Computed values

1. Al: RPBE density of states within about 0.2 eV of the Fermi level 0.382 states/eV per atom, mean Fermi velocity 14.92 10⁵ m/s, shear modulus (Hill average) 36.22 GPa, Young's modulus (Hill average) 94.44 GPa, elastic constant C11 124.5 GPa, elastic constant C12 57.97 GPa; vs experiment: shear modulus 26 GPa (typical value), Young's modulus 72 GPa (fcc, 293 K), C11 106.75 GPa (single crystal, 298 K), C12 61.3 GPa (cubic, single crystal, 298 K)
2. SnSi2O6 (C2), -1% uniaxial strain along [100]: rigid-ion Morse (force field) (remark: doubtful: it relaxed to a cell whose proportions differ from the given one's by over 8%) volume 15 Å³/atom
3. AlGa₂ScN₄ (Pm, monoclinic), [010] axis strained uniaxially by +1%: revPBE mean electron mass 0.27 m_e
4. In₄Cu₃Ni₅ (P3m1, trigonal), [0001] axis strained uniaxially by +1%: PBEsol volume 14 Å³/atom
5. ZnCd₂MgO₄ (Pm, monoclinic): PBEsol (remark: without LO-TO splitting) top optical phonon 552 cm-1
6. Li16Sb2N8O (R-3): SevenNet-0 (machine-learned potential) elastic constant C44 66.11 GPa, Poisson's ratio (Hill average) 0.208, longitudinal speed of sound in a polycrystal 6.968 km/s, transverse speed of sound in a polycrystal 4.231 km/s, elastic Debye temperature 646.1 K
7. SnSi₄Ge₅ (R3m, rhombohedral), ε_biax = -1% in the (0001) plane: PBE calculated band gap 0.0 eV
8. fluorite-type CoSi2 (Fm-3m): optB88-vdW lowest optical phonon at the zone centre (negative if imaginary) 310.7 cm⁻¹